W diffusion along the Σ7 (321)[-111] symmetric tilt grain boundary in fcc Rh
functional: DFT-PBEsol
remark: the same calculation in r2SCAN missed its lab check
relative energy of substitutional W, referenced to the most stable W state there: 0.00 eV
energy of the W–vacancy pair on the Rh lattice sites above the W ground-state configuration there: 1.10 eV